First-principles data

AK13 predicts that orthorhombic WInN₃ [Pmc2₁, No. 26] (+2% isotropic strain within the (001) plane) has an onset of strong absorption (10 per μm) of 2.213 eV, a reflectance at 589 nm of 35.95 %, a refractive index at 589 nm of 3.955, an extinction coefficient at 589 nm of 0.380, a refractive index at 193 nm of 1.974 and an extinction coefficient at 193 nm of 1.667.
TM gives As10Te3 [R-3m] (at 1.5 GPa) a density of states within about 0.4 eV of the Fermi level of 0.193 states/eV per atom.